Computed values

rutile TiO2/GeO2 (001) superlattice, 2/1 cation-layer stacking, stress-free by LDA (remark: not checked against measurements) -> E − [0.667 E(rutile TiO2) + 0.333 E(rutile GeO2)] 76.8 meV per formula unit